We ran HSE06 on a Ge monovacancy near the interface between SiO₂ and Ge(001) (Δz = 2.0 Å into Ge from interface 1, site with coordination 4 (all Ge)) (remark: one site in one model; this method missed its lab check) and found that its isotropic Ge-73 hyperfine coupling constant of the atom with the largest spin density, charge state -1 is -155.3 MHz.
When interstitial hydrogen near the GeO₂/Ge(001) heterointerface (2.5 Å deep in the Ge from interface 2, bonds to 1 O at charge +1 vs. 1 Ge at charge -1) is calculated with HSE06 (remark: one site in one model; this method missed its lab check), the isotropic Ge-73 hyperfine coupling constant of the atom with the largest spin density, charge state 0 is -226.6 MHz.